{"formula": "La11Mn3C18", "sg": "R-3", "xc": "r2SCAN meta-GGA", "minimum C–C interatomic distance [Å]": 1.34, "Mn–C nearest-neighbor distance [Å]": 1.78, "La–C nearest-neighbor distance [Å]": 2.61}
{"formula": "BaNpF6", "sg": "Fm-3m", "xc": "r2SCAN meta-GGA", "Np–F nearest-neighbor distance [Å]": 2.17, "Ba–F nearest-neighbor distance [Å]": 2.59}
{"formula": "La3RuAl3Ge2", "sg": "P-62m", "xc": "r2SCAN meta-GGA", "Ru–Al nearest-neighbor distance [Å]": 2.72, "Al–Ge nearest-neighbor distance [Å]": 2.94, "La–Ru nearest-neighbor distance [Å]": 2.96}
{"formula": "K2TlBO3", "sg": "Pmmn", "xc": "r2SCAN meta-GGA", "B–O nearest-neighbor distance [Å]": 1.37, "K–O nearest-neighbor distance [Å]": 2.56, "Tl–O nearest-neighbor distance [Å]": 2.58}
{"formula": "CeNiNpO6", "sg": "P-31c", "xc": "r²SCAN+U", "Np–O nearest-neighbor distance [Å]": 2.06, "Ni–O nearest-neighbor distance [Å]": 2.07, "Ce–O nearest-neighbor distance [Å]": 2.28}
{"formula": "Ag2Zr3OF12", "sg": "R-3m", "xc": "r2SCAN meta-GGA", "Zr–F nearest-neighbor distance [Å]": 1.98, "Zr–O nearest-neighbor distance [Å]": 2.06, "Ag–F nearest-neighbor distance [Å]": 2.49}
{"formula": "RbNiRhS3", "sg": "P21/m", "xc": "r2SCAN meta-GGA", "Ni–S nearest-neighbor distance [Å]": 2.18, "Rh–S nearest-neighbor distance [Å]": 2.37, "Rb–S nearest-neighbor distance [Å]": 3.31}
{"formula": "Ta4GaC2P", "sg": "P-6m2", "xc": "r2SCAN meta-GGA", "Ta–C nearest-neighbor distance [Å]": 2.18, "Ta–P nearest-neighbor distance [Å]": 2.54, "Ta–Ga nearest-neighbor distance [Å]": 2.80}
{"formula": "KScP2Se7", "sg": "C2", "xc": "r²SCAN+rVV10", "P–Se nearest-neighbor distance [Å]": 2.18, "Sc–Se nearest-neighbor distance [Å]": 2.67, "K–Se nearest-neighbor distance [Å]": 3.39}
{"formula": "Ra2CeS4", "sg": "Pbam", "xc": "r²SCAN+rVV10", "Ce–S nearest-neighbor distance [Å]": 2.66, "Ra–S nearest-neighbor distance [Å]": 3.18}
{"formula": "C3H7ClFN", "sg": "P2_1/c", "xc": "r²SCAN+rVV10", "H–N nearest-neighbor distance [Å]": 1.04, "C–H nearest-neighbor distance [Å]": 1.08, "C–F nearest-neighbor distance [Å]": 1.40, "H–Cl nearest-neighbor distance [Å]": 2.08}
{"formula": "Sc5MgAg4", "sg": "P4/mmm", "xc": "r2SCAN meta-GGA", "Sc–Ag nearest-neighbor distance [Å]": 2.93, "Sc–Mg nearest-neighbor distance [Å]": 3.12}